When an Ag₂BaGa₂Mg₂(101̄1) slab [R3̄m] (d_slab = 7.8 Å) is calculated with HSE06, the work function Φ is 3.71 eV.
When the (0001) surface of RhPt4 [R-3m] (11.2 Å film) is calculated with SOGGA, the work function Φ is 5.65 eV.
When the (110) surface of AgIn2Sn2 [I4mm] (11.5 Å film) is calculated with r2SCAN, the work function Φ is 4.02 eV.
We ran WC on a (100)-oriented film of Ag₂GaY₈ (~8 Å thick, indexed on the ordered crystal's axes) and found that its work function Φ is 2.72 eV.
When an Al₈In(001) slab [I4/mmm] (d_slab = 8.0 Å) is calculated with r2SCAN, the work function Φ is 4.32 eV.
We ran rev-vdW-DF2 on the (001) surface of HfTi4N4 [I4/m] (6.3 Å film) and found that its work function Φ is 2.96 eV.
When a (001)-oriented film of Ba₃CuPd₃ (film thickness ~15 Å, plane indexed on the ordered lattice, Zn replacing the outermost Pd atoms) is calculated with HSEsol+SOC, the work function Φ is 2.70 eV.
We ran PBEsol on an AgAl₃Fe₂(101) slab [P4/mmm] (d_slab = 10.9 Å) and found that its work function Φ is 4.21 eV.
We ran HSE06 on a (101̄0)-oriented film of PtSrZn (film thickness ~12 Å, plane indexed on the ordered lattice, Ca replacing the outermost Sr atoms) and found that its work function Φ is 2.72 eV.
When a C₆Nb₂Sc₃Ta(010) slab [C2/m] (d_slab = 4.8 Å) is calculated with r2SCAN+SOC, the work function Φ is 3.81 eV.
When a GaIn₂Te₃(100) slab [C2/m] (d_slab = 19.2 Å) is calculated with r2SCAN, the work function Φ is 4.45 eV.
We ran HSE06 on a (100)-oriented film of AgAu₄Pd₄ (film thickness ~8 Å, plane indexed on the ordered lattice, Cu replacing the outermost Au atoms) and found that its work function Φ is 4.76 eV.